Simulation summary

- SrRh₂F₁₁ (I4/mcm, tetragonal), (110) face, terminated by RhF₄ over F and, on the other side, terminated by 4 F over Rh₂F₄: r2SCAN mean surface energy 0.34 J/m², mean tensile surface stress averaged over directions 0.2 N/m
- TiAu₂Zn (Fm3̄m, cubic), (100) face, terminated by TiZn over 2 Au and, on the other side, terminated by 2 Au over TiZn: r2SCAN mean surface energy 1.71 J/m², mean tensile surface stress averaged over directions 1.8 N/m
- (O₂)PdF₅ (P1, triclinic), (013) face, terminated by F (out of (O2)PdF5) over PdF4 (out of (O2)PdF5) and (O2)PdF5 and, on the other side, terminated by O2F (out of (O2)PdF5) over O2PdF4 (out of (O2)PdF5) and (O2)PdF5: r2SCAN+rVV10 (remark: The work function lies outside the usual range, so it may be wrong) mean surface energy 0.28 J/m², mean tensile surface stress averaged over directions -0.2 N/m
- Y₆AuS₅ (C2/m, monoclinic), (001) face, terminated by 3 Y over 3 S and, on the other side, terminated by AuS₂ over 3 Y: r2SCAN mean surface energy 1.39 J/m², mean tensile surface stress averaged over directions 1.0 N/m
- Sr3CaMnO6 (R-3c), (10-11) surface, ending in O over SrCa and, on the other side, ending in Sr over O: r2SCAN+U mean surface energy 1.27 J/m², filled surface states above valence top 0.72 eV, empty surface states below conduction bottom 0.45 eV, mean tensile surface stress averaged over directions 0.6 N/m
- Th2AlH4 (I4/mcm), (110) surface, ending in half a plane of H over Th and, on the other side, ending in half a plane of H over Th2H4: r2SCAN mean surface energy 1.13 J/m², mean tensile surface stress averaged over directions -0.1 N/m
- ErPdTl (P6̄2m, hexagonal), (112̄0) face, terminated by 2 Er over Tl and, on the other side, terminated by Er over 3 Pd: r2SCAN mean surface energy 1.24 J/m², mean tensile surface stress averaged over directions 0.3 N/m
- ordered Hg₀.₅Cd₀.₅Te (Pmn2₁, orthorhombic), (010) face, terminated by a half layer of HgTe over HgTe and, on the other side, terminated by a half layer of HgTe over CdTe: r2SCAN+rVV10 mean surface energy 0.34 J/m², mean tensile surface stress averaged over directions 0.2 N/m
- Fe₅Si (P3̄m1, trigonal), (0001) face, terminated by Si over Fe and, on the other side, terminated by Fe over Fe and Fe: r2SCAN mean surface energy 2.47 J/m², mean tensile surface stress averaged over directions 1.3 N/m
- Hf₅S₈ (C2/m, monoclinic), (201̄) face, terminated by 4 S over 4 Hf and, on the other side, terminated by Hf over 4 S: r2SCAN mean surface energy 0.72 J/m², mean tensile surface stress averaged over directions -0.5 N/m
- Cu₂GaBS₄ (I4̄, tetragonal), (101) face, terminated by Cu over S and, on the other side, terminated by S over B, S and Ga: r2SCAN mean surface energy 0.49 J/m², empty surface states below conduction bottom 0.57 eV, mean tensile surface stress averaged over directions 0.0 N/m
- AgNb₃O₈ (Ibam, orthorhombic), (110) face, terminated by O over O and 2 O and, on the other side, terminated by 3 O over Ag₂Nb₂: r2SCAN mean surface energy 1.03 J/m², filled surface states above valence top 0.20 eV, mean tensile surface stress averaged over directions 2.8 N/m
- YPdGa (Pnma, orthorhombic), (100) face, terminated by a half layer of Y over Y and, on the other side, terminated by a half layer of Y over Ga: r2SCAN mean surface energy 1.42 J/m², mean tensile surface stress averaged over directions 0.7 N/m
- Sc₃Ni₂RhSn₃ (P6̄2m, hexagonal), (112̄0) face, terminated by 2 Sc over Sn and, on the other side, terminated by Sc over Ni₂Rh: r2SCAN mean surface energy 1.61 J/m², mean tensile surface stress averaged over directions 0.0 N/m
- Ba6Ag2N (P21/c), (001) surface, ending in 2 Ba over N, 2 Ba, Ba, 2 Ag, Ba and 2 Ba and, on the other side, ending in Ba over 2 Ag: r2SCAN mean surface energy 0.38 J/m², mean tensile surface stress averaged over directions 0.2 N/m
- MoSn2 (P6222), (0001) surface, ending in Sn over 2 Mo and, on the other side, ending in 2 Sn over Sn: r2SCAN mean surface energy 1.16 J/m², mean tensile surface stress averaged over directions 1.1 N/m